Computed values

C5H12Cl2N2Pd [P212121], pressurized to 3 GPa by r2SCAN+rVV10 => distance from Cl to its farthest first-shell neighbor 2.764 angstrom, ΔV/V0 -11.87 %
C12H16Cl2AuN4O2 [P-1] by r2SCAN+D3(BJ) => distance from Cl to its farthest first-shell neighbor 2.670 angstrom
C18H16Cl2N4Pd [P-1], pressurized to 0.5 GPa by HSE06+D3 => distance from Cl to its farthest first-shell neighbor 2.296 angstrom, ΔV/V0 -3.705 %
C10H5ClO3 [P-1] by r2SCAN+D3(BJ) => distance from Cl to its farthest first-shell neighbor 1.736 angstrom
Sr2CaMgCl8 [Cmmm], -1% equibiaxial strain in (100) by HSE06 => distance from Cl to its farthest first-shell neighbor 2.883 angstrom, lattice strain perpendicular to the (100) planes 0.516 %
AuCl3 [P21/c], pressurized to 1 GPa by r2SCAN+D3(BJ) => distance from Cl to its farthest first-shell neighbor 2.350 angstrom, ΔV/V0 -6.123 %
CH2ClI [Pna21], -0.5% equibiaxial strain in (001) by r2SCAN+D3(BJ) => distance from Cl to its farthest first-shell neighbor 1.770 angstrom
C3H9ClSi [P21/m], +2% equibiaxial strain in (100) by HSE06+D3 => distance from Cl to its farthest first-shell neighbor 2.100 angstrom, lattice strain perpendicular to the (100) planes -0.894 %
Sr2Pb4O4BrCl3 [P1] by r2SCAN+rVV10 => distance from Cl to its farthest first-shell neighbor 2.884 angstrom
C6H10Cl4N4Pt [P-1], pressurized to 0.5 GPa by HSE06+D3 => distance from Cl to its farthest first-shell neighbor 2.300 angstrom, ΔV/V0 -3.691 %
TlInCl6 [C2], -1.2% equibiaxial strain in (001) by HSE06+D3 => distance from Cl to its farthest first-shell neighbor 2.593 angstrom, lattice strain perpendicular to the (001) planes 0.502 %
AgH2OCl [Pmma], +1% equibiaxial strain in (001) by r²SCAN => distance from Cl to its farthest first-shell neighbor 2.225 angstrom, lattice strain perpendicular to the (001) planes -1.390 %
BClBrI [P21/m], -0.5% biaxial strain in the (010) plane by HSE06+D3 => distance from Cl to its farthest first-shell neighbor 1.728 angstrom
C12H11Cl3CoN6 [P-1], at 2 GPa by r2SCAN+D3(BJ) => distance from Cl to its farthest first-shell neighbor 2.483 angstrom, ΔV/V0 -10.39 %
C7H7ClO4 [P-1], +1.5% equibiaxial strain in (010) by HSE06+D3 => distance from Cl to its farthest first-shell neighbor 1.722 angstrom
C7H7Cl2CuN7 [P-1], pressurized to 1.5 GPa by r2SCAN+D3(BJ) (remark: doubtful: two programs disagree under rVV10) => distance from Cl to its farthest first-shell neighbor 2.795 angstrom
C4H20B4Cl2N2O6 [P-1], pressurized to 1 GPa by HSE06+D3 => distance from Cl to its farthest first-shell neighbor 2.142 angstrom, ΔV/V0 -6.635 %
ScICl [P1], +1.5% equibiaxial strain in (001) by r2SCAN+D3(BJ) => distance from Cl to its farthest first-shell neighbor 2.687 angstrom
Pb4H6Cl10Si4 [P-1], at 1.5 GPa by r2SCAN+D3(BJ) => distance from Cl to its farthest first-shell neighbor 2.094 angstrom, ΔV/V0 -13.90 %
H4CuO2Cl2 [Pmna] by r2SCAN+D3(BJ) => distance from Cl to its farthest first-shell neighbor 2.288 angstrom
C4Cl4S3 [P-1], +0.75% equibiaxial strain in (001) by HSE06+D3 => distance from Cl to its farthest first-shell neighbor 2.034 angstrom, lattice strain perpendicular to the (001) planes -0.372 %
CCl2F2 [Fdd2], pressurized to 4 GPa by HSE06+D3 => distance from Cl to its farthest first-shell neighbor 1.725 angstrom, ΔV/V0 -23.20 %
HCl [Pnma], at 1.5 GPa by HSE06+D3 => distance from Cl to its farthest first-shell neighbor 1.297 angstrom, ΔV/V0 -17.43 %
C18H10Cl2 [P-1], at 1 GPa by HSE06+D3 => distance from Cl to its farthest first-shell neighbor 1.716 angstrom, ΔV/V0 -7.058 %
K4TlInCl6 [C2/m], +1% biaxial strain in the (010) plane by HSE06 => distance from Cl to its farthest first-shell neighbor 3.251 angstrom, lattice strain perpendicular to the (010) planes -0.853 %
Pb2HgS2Cl2 [C2/m], +2% biaxial strain in the (001) plane by HSE06 => distance from Cl to its farthest first-shell neighbor 3.851 angstrom, lattice strain perpendicular to the (001) planes 0.681 %
GaSCl [Amm2], +0.75% equibiaxial strain in (001) by HSE06+D3 => distance from Cl to its farthest first-shell neighbor 2.123 angstrom, lattice strain perpendicular to the (001) planes -0.141 %
C6Al2Cl10N2S4 [P-1], pressurized to 4.5 GPa by HSE06+D3 => distance from Cl to its farthest first-shell neighbor 2.162 angstrom, ΔV/V0 -21.05 %
Ce2O2Cl5 [Cmmm], -0.75% equibiaxial strain in (010) by r²SCAN => distance from Cl to its farthest first-shell neighbor 3.510 angstrom, lattice strain perpendicular to the (010) planes 0.340 %
C9H4Cl3IO [P-1] by r2SCAN+D3(BJ) => distance from Cl to its farthest first-shell neighbor 1.729 angstrom